Calculated properties

Within HSE06, Hf-site Sr complexed with Hf-site Ti (Sr_Hf–Ti_Hf) in hafnium zirconate (HfZrO₄) (Pc, #7) (polar orthorhombic phase, Hf and Zr in alternate (001) planes, charge -1, spin 1/2, about C1 symmetry, nucleus: Hf with 7 O at 2.04 to 2.27 Å, 3.14 Å from the atom with the most spin) (remark: this charge is never the stable one; the isotropic part lacks core polarization) is found to have a smallest-magnitude principal value of the ¹⁷⁷Hf hyperfine tensor of -5.32 MHz, a principal component of A(¹⁷⁷Hf) with the second-largest magnitude of -5.40 MHz and a largest-magnitude principal value of the ¹⁷⁷Hf hyperfine tensor of -6.07 MHz.

Within HSE06, Ti on Hf's site next to interstitial H in HfO2 (Pca21) (charge 0, spin 1/2, about C1 symmetry, nucleus: Hf with 7 O at 2.05 to 2.30 Å, 3.37 Å from the atom with the most spin) (remark: hardly checked against measurements for such a metal; the electron may be partly the host's own; the isotropic part lacks core polarization) is found to have a smallest-magnitude principal value of the ¹⁷⁷Hf hyperfine tensor of 4.42 MHz, a principal component of A(¹⁷⁷Hf) with the second-largest magnitude of 4.75 MHz and a largest-magnitude principal value of the ¹⁷⁷Hf hyperfine tensor of 5.22 MHz.

Within HSE06, Zr-site Hf complexed with Zr-site Ti (Hf_Zr–Ti_Zr) in baddeleyite (zirconium(IV) oxide) (charge -2, spin 1, about C1 symmetry, nucleus: Hf with 7 O at 2.08 to 2.27 Å, part of the defect, 3.4 Å from the atom with the most spin) (remark: hardly checked against measurements for such a metal; the isotropic part lacks core polarization) is found to have a smallest-magnitude principal value of the ¹⁷⁷Hf hyperfine tensor of 3.28 MHz, a principal component of A(¹⁷⁷Hf) with the second-largest magnitude of 3.50 MHz and a largest-magnitude principal value of the ¹⁷⁷Hf hyperfine tensor of 3.65 MHz.